{"compound": "Li3AuTe2", "space_group": "#72", "method": "r²SCAN", "electron effective mass [electron masses]": 0.44}
{"compound": "KBaNb2N4", "space_group": "#11", "method": "r²SCAN", "magnetic moment [μB per atom]": 0.00}